First-principles data

[PET-OMat-S (machine-learned potential)] Ta₃TiP₄ [#221]: mean atomic volume = 16.0 Å³/atom
[LDA] GeSn₄ [#166], +2.4% uniaxial strain along [010]: N(E) within ~0.2 eV of E_F = 0.071 states/eV per atom, strain energy = 3.653 meV atom⁻¹, σ (uniaxial, tension positive) = 1.493 GPa
[PBE] Sr4Ti3O10 [I4/mmm]: heat of formation = -3.11 eV per atom
[PBEsol] In₄AlP₂Sb₃ [#160]: crystallographic density D_x = 5.113 g cm⁻³, mean nearest-neighbour (NN) spacing = 2.647 Å, a = 4.365 Å, c-axis lattice parameter = 53.94 Å, average nearest-neighbor distance at the 4-coordinate P site = 2.593 Å